{"compound": "4H-SiC", "system": "Al-N pair (Al_Si–N_C), ground-state configuration in each charge state", "method": "r2SCAN meta-GGA", "remark": "not checked against measurements", "lowest principal value of the force dipole tensor at defect charge q = 0 (positive when it dilates the crystal) [eV]": -0.3, "P2 (q = 0), elastic dipole tensor eigenvalue with P1 ≤ P2 ≤ P3 (positive for expansion) [eV]": 0.8, "elastic dipole tensor, max. principal value (q = 0, > 0 for expansion) [eV]": 1.5}
{"compound": "α-Al₂O₃", "system": "Zn-vacancy pair (Zn_Al–v_O), ground-state configuration in each charge state", "method": "HSE06 hybrid DFT", "remark": "not checked against measurements", "min eig(Pij), elastic dipole tensor, q = -1, EF − E_VBM = 0 (positive for expansion) [eV]": 0.1, "intermediate principal value of the force dipole tensor (elastic dipole, positive for dilation of the crystal) in the -1 charge state, EF at the valence band top [eV]": 4.6, "largest eigenvalue of the defect force-dipole tensor at charge -1, with the Fermi level at the valence band edge (positive when the defect expands the lattice) [eV]": 10.3}